First-principles data

Within hybrid DFT (HSE06), a neutral Se vacancy (next to 3 Ba and 3 Ca) in ordered Ba₀.₂₅Ca₀.₇₅Se [P6₃/mmc] (48-atom cell) (remark: doubtful) is found to have a theoretical widest gap near the Fermi level of 2.001 eV.

Within DFT-PBEsol, a slab model of the (010) surface of Bi₂InSbTe₆ (about 10 Å thick (on the ordered crystal's own axes), with Ga for the outermost Sb) is found to have a work function of 4.24 eV.

Within DFT (LDA), Te substituting for Sb (next to 1 In and 5 Sn) in InSn2Sb3 [I4/mmm] (1 in 15) (remark: doubtful: it includes the strain energy of another functional's geometry) is found to have a substitution energy of -0.51 eV.

The (001) facet of SrAgBi intermetallic [P4/nmm] (7.5 Å film) was studied in TASK, where its ionization energy equals 1.90 eV.

Ge₂ZrF₈ [C2/m] was studied in r2SCAN+rVV10 (remark: doubtful), where its hole mass (harmonic mean over directions) equals 1.640 m_e.

The (100) facet of RuCu₅ intermetallic [C2/m] (11.5 Å film) was studied in DFT (r2SCAN), where its surface energy equals 1.80 J/m².

The (110) facet of HfPdAgAl intermetallic [F-43m] (11.4 Å film) was studied in rev-vdW-DF2, where its surface energy equals 1.61 J/m².

Within DFT-PBEsol, MoPt₂SiGe₂ [Pmc2₁] is found to have a volume of 15.3 Å³ per atom.

Within r2SCAN+SOC, Sc₂PBi [P6₃/mmc] (remark: doubtful: it includes the strain energy of another functional's geometry) is found to have a formation energy of -1.25 eV per atom.

Within DFT (r2SCAN), a neutral As antisite on the S site (site 2 of 2) in La₈As₃PS₄ [R-3m] (32-atom cell) is found to have a mean outward shift of the defect site's first shell of neighbours of 0.017 Å and a largest shift of a host atom of 0.037 Å.

Within DFT (r2SCAN), the (010) facet of ordered PbS₀.₂₅Se₀.₇₅ [C2/m] (8.6 Å film) is found to have a surface energy of 0.30 J/m².

The (110) facet of ScAuZnIn intermetallic [F-43m] (7.0 Å film) was studied in r2SCAN+SOC (remark: doubtful: it includes the strain energy of another functional's geometry), where its surface energy equals 0.98 J/m².

The (010) surface of V11Cr [Cmmm] (6.3 Å film) was studied in DFT (r2SCAN), where its density of states within about 0.2 eV of the Fermi level equals 1.470 states/eV per atom.

Within MACE-MPA-0 (machine-learned potential), MgZnO2 [Pna21] is found to have a formation energy of -2.18 eV per atom.

hafnium titanium nitride (HfTi₄N) [P-1] was studied in hybrid DFT (HSE06), where its density of states within about 0.4 eV of the Fermi level equals 0.491 states/eV per atom.

Within DFT (r2SCAN), VPd₂Ag intermetallic [Cmmm] is found to have a theoretical band gap of 0.00 eV.